clean (110) surface of molybdenum, surface Mo atom (bonded to 10 Mo, and to Si of the adsorbate; level with the adsorbate-free surface's top heavy atom; one of 2 alike) beside the adsorbed product of the step SiMe3* → SiMe2* + Me* (earlier: SiMe3(NMe2) dissociates at its bond to NMe2), surface coverage 0.89 nm⁻²
functional: PBEsol ΔSCF on r²SCAN+rVV10 geometries
remark: its lab check passed, but had no case like this; the product may have lower forms
binding energy E_b of the molybdenum 3d5/2 level with respect to the Fermi energy after calibration to one experimental line: 227.62 eV
Mo 3d5/2 binding energy shift relative to the substrate peak: -0.28 eV